Calculated properties

Mn in Im-3m, no. 229 by PBEsol (remark: doubtful) → energy relative to the P4132 phase 113.5 meV per atom